First-principles data

Calculations on O_N (next to 1 Hf, 1 Ti and 4 Zr) in HfZr3TiN5 (hafnium zirconium titanium nitride) [I4mm, no. 107] (20% O) with PBEsol+DMFT yield a largest persistent d-electron local moment in the paramagnet of 0.195 Bohr magnetons and a max. instantaneous d moment of 1.479 Bohr magnetons.
With r2SCAN+rVV10, we obtain for NiSbTe [P213, no. 198] a theoretical band-gap energy of 0.00 eV.
Calculations on a 2D sheet of NpO2F2 (neptunyl fluoride) [R-3m, no. 166] (2 layers) with rev-vdW-DF2 yield an average nearest-neighbor distance ⟨d_NN⟩ of 2.033 angstrom, an out-of-plane distance between the outermost atoms of 8.777 angstrom and a mean layer spacing of 5.222 angstrom.
Calculations on the (001) surface of CoPd2 [I4/mmm] (16.6 Å film) with MEAM (force field) yield a surface formation energy of 1.87 J/m^2.